{"formula": "pristine Cu(111)", "case": "surface Cu atom (bonded to 9 Cu, and to Ru of the adsorbate; 0.1 Å above the adsorbate-free surface's top heavy atom; one of 3 alike) beside the adsorbed product of the step RuCp2 → Ru(C5H5)* + C5H5*, adsorbed at a surface density of 1.14 × 10¹⁴ per cm²", "xc": "RPBE ΔSCF on r2SCAN+rVV10 geometries", "remark": "its lab check passed, but had no case like this; the product may have lower forms", "EB(Cu 2p3/2) (EF = 0, calibrated to one experimental line) [eV]": 932.53, "XPS chemical shift of Cu 2p3/2 from the substrate component [eV]": -0.28}